Computed values

[HSE06] Al₂MnO₈W (space group Cmmm), substitutional cadmium on the aluminum site, 1 in 4 (remark: doubtful: it includes the strain energy of another functional's geometry): energy of substitution = 8.15 eV
[PBEsol] Ba₂Mg₄SbSn₃ (space group P4̄m2), substitutional bismuth on the antimony site, 1 in 4: energy of substitution = 0.19 eV
[r2SCAN+D3(BJ)-ATM] rock-salt NTi, substitutional barium on the titanium site, 1 in 27: energy of substitution = 8.87 eV
[HSE06] Ag₂CuMg₄ (space group R3̄m), substitutional tin on the magnesium site (11-fold site), 1 in 16: energy of substitution = -0.21 eV